r²SCAN on HSE06 geometries gives interstitial H in wurtzite GaN [P63mc] (charge 0, spin 1/2, about C3v symmetry, nucleus: Ga with 4 N at 1.95 to 1.98 Å and 1 H at 2.05 Å, 2.05 Å from the atom with the most spin, mean of 3 alike) (remark: this charge is never the stable one) a quadrupole coupling eQVzz/h of ⁶⁹Ga of 5.38 MHz and a net spin on the atom (in its Voronoi cell) of -0.002 electrons.